Compound; System; Functional; Remark; 0 K thermochemical threshold energy [eV]
the gas-phase dissociative electron attachment e⁻ + RhClBr → RhCl⁻ + Br; -; r2SCAN-D4//ωB97X-D3(BJ); not checked against measurements; 1.35
the gas-phase ion-pair formation e⁻ + Et2S → CH3CH2S⁻ + C2H5⁺ + e⁻; parent molecule: diethyl sulfide; B2GP-PLYP-D3(BJ)//ωB97X-D3(BJ); not checked against measurements; 9.22
gas-phase DEA reaction Co(O)H + e⁻ → CoH + O⁻; -; ωB97M-V//ωB97X-D3(BJ); "not checked against measurements; unsure, as CCSD(T) disagrees"; 2.18
the gas-phase ion-pair formation e⁻ + ZnMe(CH2SiMe3) → Zn(CH2SiMe3)⁺ + CH3⁻ + e⁻; -; PBE0-D3(BJ)//ωB97X-D3(BJ); not checked against measurements; 9.99